r²SCAN+rVV10 run on AgSbP2S6 (space group P-1) finished: P a-axis RMS displacement at 298 K = 0.103 Å, rms displacement of P along the b axis at 298 K = 0.110 Å, rms displacement of P along c at 298 K = 0.106 Å, S a-axis RMS displacement at 298 K = 0.120 Å, rms displacement of S along the b axis at 298 K = 0.129 Å, rms displacement of S along c at 298 K = 0.126 Å